Calculated properties

Within r2SCAN meta-GGA, an O atom (neighbours Ga at 1.85 Å (which has 4 O), Ga at 1.87 Å (4 O), Zn at 1.89 Å (4 O); 3.71 Å from the defect) at an O vacancy (charge 0; the missing O was bonded to 2 Ga and 1 Zn; nearest metals Zn at 1.5 Å, Ga at 1.8 Å, Ga at 2.1 Å, Zn at 3.1 Å and Zn at 3.3 Å) in amorphous multicomponent oxide with In, Ga and Zn cations in a mole ratio of 1:1:2 (remark: such values missed their lab check; a learned potential made the glass; includes a lasting rearrangement of the glass) is found to have a C_Q(¹⁷O) of 4.27 MHz and a ηQ of 0.47.

Within LAK on r²SCAN geometries, an O atom (bonded to 2 In and 2 Ga; 3.75 Å from the defect) at an O vacancy holding two H (charge +2; as one H on metal and a hydroxyl; the missing O was bonded to 2 In and 1 Ga; nearest metals Ga at 1.9 Å, In at 2.7 Å, Ga at 3.0 Å, Ga at 3.2 Å and In at 3.4 Å) in amorphous In-Ga mixed oxide with a molar In-to-Ga ratio of 1:2 (remark: such values missed their lab check; a learned potential made the glass) is found to have a C_Q(¹⁷O) of 3.18 MHz.

An O atom (bonded to 3 In; 3.28 Å from the defect) at an O vacancy (charge +2; the missing O was bonded to 3 In and 1 Zn; nearest metals In at 2.2 Å, In at 2.3 Å, Zn at 2.7 Å, In at 2.7 Å and In at 3.4 Å) in amorphous In-Zn mixed oxide with a molar In-to-Zn ratio of 5:1 was studied in LAK on r²SCAN geometries (remark: such values missed their lab check; a learned potential made the glass), where its C_Q(¹⁷O) equals 4.32 MHz.

Within r2SCAN meta-GGA, an O atom (bonded to 2 In and 1 Ga; 2.43 Å from the defect) at an O vacancy holding two H (charge 0; as two H on metals; the missing O was bonded to 2 In and 2 Ga; nearest metals Ga at 1.6 Å, Ga at 1.9 Å, In at 2.9 Å, In at 3.4 Å and In at 3.5 Å) in amorphous In-Ga-Zn oxide (In:Ga:Zn = 3:2:1) (remark: such values missed their lab check; a learned potential made the glass; includes a lasting rearrangement of the glass) is found to have a C_Q(¹⁷O) of 5.86 MHz and a ηQ of 0.20.

Within LAK on r²SCAN geometries, an O atom (bonded to 1 In and 3 Zn at 1.90 to 2.22 Å) in amorphous In-Zn mixed oxide with a molar In-to-Zn ratio of 1:2 (defect-free, quenched sample 5) (remark: such values missed their lab check; a learned potential made the glass) is found to have a C_Q(¹⁷O) of 1.59 MHz.

Within HSE06 on r²SCAN geometries, an O atom (bonded to 1 In and 3 Zn; 3.05 Å from the defect) at two interstitial H from a split H2 (charge 0; as one H on metal and a hydroxyl; the metals nearest to either H are Zn at 1.7 Å, Zn at 1.7 Å, Zn at 2.3 Å, Ga at 2.4 Å and Ga at 2.6 Å) in a-InGaZnO4 at a low density of 5.53 g/cm³ (remark: such values missed their lab check; a learned potential made the glass) is found to have a C_Q(¹⁷O) of 2.70 MHz.

Within LAK on r²SCAN geometries, an O atom (bonded to 2 Ga and 1 Zn; 3.46 Å from the defect) at an O vacancy (charge +2; the missing O was bonded to 2 Ga and 1 Zn; nearest metals Ga at 1.9 Å, Zn at 2.2 Å, Zn at 3.3 Å, Zn at 3.5 Å and Zn at 3.5 Å) in amorphous Ga-Zn mixed oxide with a molar Ga-to-Zn ratio of 1:5 (remark: such values missed their lab check; a learned potential made the glass; includes a lasting rearrangement of the glass) is found to have a C_Q(¹⁷O) of 4.93 MHz.

Within HSE06 on r²SCAN geometries, an O atom (bonded to 3 In and 1 Zn; 3.03 Å from the defect) at interstitial H (charge +1; as a hydroxyl; nearest metals Zn at 2.4 Å, Zn at 2.6 Å, In at 2.7 Å, In at 2.9 Å and In at 2.9 Å) in amorphous In-Zn mixed oxide with a molar In-to-Zn ratio of 2:1 (remark: such values missed their lab check; a learned potential made the glass) is found to have a C_Q(¹⁷O) of 2.82 MHz.

An O atom (bonded to 1 Ga and 2 Zn; 2.92 Å from the defect) at an O vacancy holding one H (charge +1; as H on metal; the missing O was bonded to 1 Ga and 2 Zn; nearest metals Ga at 1.8 Å, Zn at 1.9 Å, Zn at 2.6 Å, Zn at 3.4 Å and Ga at 3.4 Å) in amorphous Ga-Zn mixed oxide with a molar Ga-to-Zn ratio of 1:2 was studied in r2SCAN meta-GGA (remark: such values missed their lab check; a learned potential made the glass), where its C_Q(¹⁷O) equals 5.31 MHz and its ηQ equals 0.42.

An O atom (bonded to 2 Ga and 1 Zn; 3.07 Å from the defect) (the higher in coupling of 2 such) at an O vacancy (charge +2; the missing O was bonded to 2 Ga and 1 Zn; nearest metals Ga at 2.3 Å, Zn at 2.3 Å, Ga at 2.4 Å, Ga at 3.1 Å and Ga at 3.4 Å) in amorphous Ga-Zn oxide (Ga:Zn = 2:1) was studied in r2SCAN meta-GGA (remark: such values missed their lab check; a learned potential made the glass), where its C_Q(¹⁷O) equals 5.46 MHz and its ηQ equals 0.36.

Within LAK on r²SCAN geometries, an O atom (bonded to 1 Ga and 3 Zn; 3.17 Å from the defect) at an O vacancy (charge 0; the missing O was bonded to 1 Ga and 2 Zn; nearest metals Ga at 1.4 Å, Zn at 1.5 Å, Zn at 1.8 Å, Ga at 3.3 Å and Ga at 3.4 Å) in amorphous Ga-Zn mixed oxide with a molar Ga-to-Zn ratio of 1:1 (remark: such values missed their lab check; a learned potential made the glass) is found to have a C_Q(¹⁷O) of -2.21 MHz.

An O atom (bonded to 2 In and 1 Ga at 1.93 to 2.19 Å) in amorphous multicomponent oxide with In, Ga and Zn cations in a mole ratio of 3:1:1 (defect-free, quenched sample 7) was studied in r²SCAN with semicore states (remark: such values missed their lab check; a learned potential made the glass), where its C_Q(¹⁷O) equals 4.38 MHz.

An O atom (bonded to 2 In and 1 Ga; 3.34 Å from the defect) at an O vacancy (charge +2; the missing O was bonded to 1 In and 2 Ga; nearest metals Ga at 1.7 Å, Ga at 2.2 Å, In at 2.3 Å, Zn at 3.1 Å and In at 3.3 Å) in amorphous multicomponent oxide with In, Ga and Zn cations in a mole ratio of 2:1:1 was studied in HSE06 on r²SCAN geometries (remark: such values missed their lab check; a learned potential made the glass; includes a lasting rearrangement of the glass), where its C_Q(¹⁷O) equals 5.65 MHz.

An O atom (bonded to 4 Ga; to 3 Ga without the defect; 3.72 Å from the defect) at interstitial H (charge -1; as a hydroxyl; nearest metals Ga at 2.4 Å, Ga at 2.6 Å, Ga at 3.0 Å, Ga at 3.4 Å and Ga at 3.4 Å) in amorphous Ga2O3 was studied in LAK on r²SCAN geometries (remark: such values missed their lab check; a learned potential made the glass; metals trap two of the electrons; includes a lasting rearrangement of the glass), where its C_Q(¹⁷O) equals 3.35 MHz.

Within HSE06 on r²SCAN geometries, an O atom (bonded to 1 In and 2 Ga; 3.45 Å from the defect) at interstitial H (charge +1; as a hydroxyl; nearest metals In at 2.5 Å, Ga at 2.7 Å, In at 2.7 Å, In at 2.8 Å and Ga at 2.9 Å) in amorphous In-Ga mixed oxide with a molar In-to-Ga ratio of 1:1 (remark: such values missed their lab check; a learned potential made the glass) is found to have a C_Q(¹⁷O) of 4.70 MHz.

An O atom (bonded to 1 Ga and 3 Zn; 2.95 Å from the defect) at interstitial H (charge -1; as a hydroxyl; nearest metals Zn at 2.3 Å, Zn at 2.3 Å, Zn at 2.6 Å, Zn at 2.7 Å and In at 2.8 Å) in amorphous In-Ga-Zn oxide (In:Ga:Zn = 1:3:6) was studied in LAK on r²SCAN geometries (remark: such values missed their lab check; a learned potential made the glass; metals trap two of the electrons, and in HSE06 such forms are almost never as stable as charge +1), where its C_Q(¹⁷O) equals -1.51 MHz.

An O atom (bonded to 2 Ga and 1 Zn; 2.88 Å from the defect) (the lower in coupling of 2 such) at an O vacancy with one H 4.0 Å away (charge +1; as H on metal; the missing O was bonded to 3 Ga; the metals nearest to the vacant site are Ga at 1.7 Å, Ga at 2.1 Å, Ga at 2.4 Å, Ga at 3.0 Å and Ga at 3.4 Å) in amorphous Ga-Zn oxide (Ga:Zn = 5:1) was studied in HSE06 on r²SCAN geometries (remark: such values missed their lab check; a learned potential made the glass; includes a lasting rearrangement of the glass; the sign means little, as η is near 1), where its C_Q(¹⁷O) equals -4.39 MHz.

An O atom (bonded to 2 Ga and 2 Zn; 3.03 Å from the defect) at an O vacancy holding two H (charge 0; as two H on metals; the missing O was bonded to 2 In and 2 Ga; nearest metals Ga at 2.2 Å, In at 2.3 Å, In at 2.4 Å, Ga at 2.5 Å and In at 3.4 Å) in amorphous multicomponent oxide with In, Ga and Zn cations in a mole ratio of 2:3:1 was studied in r2SCAN meta-GGA (remark: such values missed their lab check; a learned potential made the glass), where its C_Q(¹⁷O) equals 3.56 MHz and its ηQ equals 0.82.

An O atom (bonded to 2 In and 1 Ga; 3.02 Å from the defect) at an O vacancy holding two H (charge +2; as one H on metal and a hydroxyl; the missing O was bonded to 3 In and 1 Zn; nearest metals In at 2.1 Å, In at 2.3 Å, Zn at 2.3 Å, In at 2.6 Å and Ga at 3.3 Å) in amorphous In-Ga-Zn oxide (In:Ga:Zn = 4:1:1) was studied in r2SCAN meta-GGA (remark: such values missed their lab check; a learned potential made the glass), where its C_Q(¹⁷O) equals 4.79 MHz and its ηQ equals 0.30.

Within LAK on r²SCAN geometries, an O atom (bonded to 4 In; 3.26 Å from the defect) at an O vacancy (charge +2; the missing O was bonded to 3 In; nearest metals In at 2.1 Å, In at 2.2 Å, In at 2.5 Å, In at 3.4 Å and In at 3.8 Å) in glassy In2O3 (remark: such values missed their lab check; a learned potential made the glass) is found to have a C_Q(¹⁷O) of -2.28 MHz.

Within r²SCAN with semicore states, an O atom (bonded to 4 In at 2.05 to 2.32 Å) in amorphous In-Ga mixed oxide with a molar In-to-Ga ratio of 2:1 (defect-free, quenched sample 6) (remark: such values missed their lab check; a learned potential made the glass) is found to have a C_Q(¹⁷O) of 1.95 MHz.

Within r2SCAN meta-GGA, an O atom (bonded to 1 In and 2 Ga; 2.64 Å from the defect) at an O vacancy (charge 0; the missing O was bonded to 1 In and 2 Ga; nearest metals In at 1.8 Å, Ga at 1.8 Å, Ga at 3.0 Å, Ga at 3.1 Å and Ga at 3.5 Å) in amorphous In-Ga mixed oxide with a molar In-to-Ga ratio of 1:5 (remark: such values missed their lab check; a learned potential made the glass) is found to have a C_Q(¹⁷O) of 6.31 MHz and a ηQ of 0.33.

An O atom (bonded to 3 In and 1 Zn; 2.43 Å from the defect) at an O vacancy with one H 4.2 Å away (charge +1; as H on metal; the missing O was bonded to 3 In and 1 Zn; the metals nearest to the vacant site are In at 2.0 Å, In at 2.3 Å, In at 2.5 Å, Zn at 2.6 Å and Zn at 2.6 Å) in amorphous In-Zn oxide (In:Zn = 1:1) was studied in HSE06 on r²SCAN geometries (remark: such values missed their lab check; a learned potential made the glass), where its C_Q(¹⁷O) equals -2.83 MHz.

Within LAK on r²SCAN geometries, an O atom (bonded to 3 In and 1 Ga at 2.02 to 2.36 Å) in amorphous In-Ga oxide (In:Ga = 3:1) (defect-free, quenched sample 8) (remark: such values missed their lab check; a learned potential made the glass) is found to have a C_Q(¹⁷O) of 1.94 MHz.

Within r²SCAN with semicore states, an O atom (bonded to 1 In, 1 Ga and 2 Zn at 1.98 to 2.15 Å) in amorphous multicomponent oxide with In, Ga and Zn cations in a mole ratio of 2:1:3 (defect-free, quenched sample 3) (remark: such values missed their lab check; a learned potential made the glass; the sign means little, as η is near 1) is found to have a C_Q(¹⁷O) of 2.43 MHz.

Within r²SCAN with semicore states, an O atom (bonded to 4 In at 2.09 to 2.35 Å) in amorphous multicomponent oxide with In, Ga and Zn cations in a mole ratio of 10:1:1 (defect-free, quenched sample 6) (remark: such values missed their lab check; a learned potential made the glass) is found to have a C_Q(¹⁷O) of -2.87 MHz.

An O atom (bonded to 2 In and 1 Zn; 3.30 Å from the defect) at an O vacancy holding two H (charge 0; as two H on metals; the missing O was bonded to 1 In, 1 Ga and 1 Zn; nearest metals Ga at 1.7 Å, Zn at 2.1 Å, In at 2.2 Å, Zn at 3.4 Å and Ga at 3.5 Å) in amorphous multicomponent oxide with In, Ga and Zn cations in a mole ratio of 2:1:2 was studied in r2SCAN meta-GGA (remark: such values missed their lab check; a learned potential made the glass), where its C_Q(¹⁷O) equals 2.98 MHz and its ηQ equals 0.83.

Within LAK on r²SCAN geometries, an O atom (bonded to 2 In and 2 Zn at 1.96 to 2.35 Å) in amorphous In-Zn mixed oxide with a molar In-to-Zn ratio of 1:5 (defect-free, quenched sample 6) (remark: such values missed their lab check; a learned potential made the glass) is found to have a C_Q(¹⁷O) of -2.30 MHz.